LAK on r2SCAN geometries run on InGaZnO₄ (amorphous), H atom (of a hydroxyl; nearest O at 0.972 and 2.49 Å; its O has Zn at 2.09 Å (which has 5 O), In at 2.18 Å (6 O), Zn at 2.28 Å (4 O)) at interstitial H (charge -1; as a hydroxyl; nearest metals Zn at 2.6 Å, Zn at 2.7 Å, In at 2.7 Å, Ga at 3.1 Å and Ga at 3.3 Å) (remark: such values missed their lab check, which had only other elements; a learned potential made the glass; metals trap two of the electrons, and in HSE06 such forms are almost never as stable as charge +1; includes a lasting rearrangement of the glass) finished: ²H quadrupolar coupling constant (C_Q) = 0.285 MHz, electric-field-gradient (EFG) asymmetry η = 0.03